DFT results

At the DFT-HSE06 level, polar orthorhombic (Pca21) Hf0.5Zr0.5O2 with Sm on 12.5% of the cation sites and compensating vacancies on 3.12% of the O sites (stress-free, one quasi-random Hf14Zr14Sm4O62 cell) (remark: not checked against measurements; the polar phase is strongly distorted) shows an orientationally averaged ε_∞ of 4.45.

According to DFT-r2SCAN, tetragonal (P42/nmc) ZrO2 with Gd on 6.25% of the cation sites and compensating vacancies on 1.56% of the O sites (clamped to the polar phase's (111) plane at +3% biaxial strain, in its own lowest orientation, one quasi-random Zr30Gd2O63 cell) (remark: not checked against measurements; the tetragonal cell is distorted, and is tetragonal only on average) has an orientationally averaged ε_∞ of 4.91.

At the DFT-HSE06 level, the tetragonal P42/nmc phase of Hf0.5Zr0.5O2 with La on 6.25% of the cation sublattice, 1.56% of O sites vacant for charge compensation and a further 3.12% vacant without compensation (relaxed lattice parameters and positions (zero stress), one Hf15Zr15La2O61 SQS, no configurational averaging) (remark: not checked against measurements; the tetragonal cell is distorted, and is tetragonal only on average) shows an orientationally averaged ε_∞ of 4.88.

At the DFT (LDA) level, samarium-doped tetragonal HfO2 (space group P42/nmc) with Sm on 6.25% of its cation sites and compensating vacancies on 1.56% of its O sites (relaxed lattice parameters and positions (zero stress), one Hf30Sm2O63 SQS, no configurational averaging) (remark: not checked against measurements; the tetragonal cell is distorted, and is tetragonal only on average) shows an orientationally averaged ε_∞ of 5.15.

According to r2SCAN+rVV10, polar Pca2₁ Hf0.5Zr0.5O2 containing Dy on 18.8% of cation sites together with compensating O-site vacancies on 4.69% of O sites (relaxed lattice parameters and positions (zero stress), one Hf13Zr13Dy6O61 SQS, no configurational averaging) (remark: not checked against measurements; the polar phase is strongly distorted; a more distorted form of the stress-free polar phase is lower) has an orientationally averaged ε_∞ of 4.69.

According to DFT-r2SCAN, Eu-doped monoclinic HfO2 (P21/c) with Eu on 12.5% of cation sites and charge-compensating vacancies on 3.12% of O sites (relaxed lattice parameters and positions (zero stress), one Hf28Eu4O62 SQS, no configurational averaging) (remark: not checked against measurements) has an orientationally averaged ε_∞ of 4.46.

At the DFT-PBEsol level, Fe-doped monoclinic HfO2 (P21/c) with Fe on 18.8% of cation sites and charge-compensating vacancies on 4.69% of O sites (relaxed lattice parameters and positions (zero stress), one Hf26Fe6O61 SQS, no configurational averaging) (remark: not checked against measurements; the gap is narrow, which makes responses unsure; an electronic state is unsure) shows an orientationally averaged ε_∞ of 5.41.

At the DFT-PBEsol level, the polar Pca2₁ phase of Hf0.5Zr0.5O2 with 6.25 cat.% Ce (relaxed lattice parameters and positions (zero stress), one Hf15Zr15Ce2O64 SQS, no configurational averaging) (remark: not checked against measurements) shows an orientationally averaged ε_∞ of 5.50.